DFT results

Crystal	Space group	System	Theory	Remark	Isotropic component of the aluminum-27 hyperfine interaction [MHz]	²⁷Al anisotropic hyperfine constant b (A∥ = a + 2b) [MHz]
alpha-Al2O3	R-3c	interstitial Fe, charge -1, spin 1/2, about C1 symmetry, nucleus: Al with 4 O at 1.78 to 2.20 Å and 1 Fe at 2.14 Å, 2.14 Å from the atom with the most spin	r²SCAN on HSE06 geometries	this charge is never the stable one; the isotropic part lacks core polarization	-239	-5.50